Crystal & Space group & Case & Functional & Average nearest-neighbor distance [Å] & d_min(Si–first shell) [Å] & Longest Si–neighbour distance in the first coordination sphere [Å] \\
\hline
HfNi2Si2 & I4/mmm & +1.6% biaxial strain parallel to (001), zero out-of-plane strain & PBE & 2.414 & 2.284 & 2.328 \\